DD-PBE0 on HSE06 geometries gives La on the Hf site in monoclinic HfO2 in P21/c (charge +2, spin 3/2, about C1 symmetry) (remark: a lower, rearranged state exists) a net unpaired spin on all hafnium atoms combined of -0.10 electrons, a net unpaired spin on all lanthanum atoms combined of 0.04 electrons and a net unpaired spin on all oxygen atoms combined of 3.06 electrons.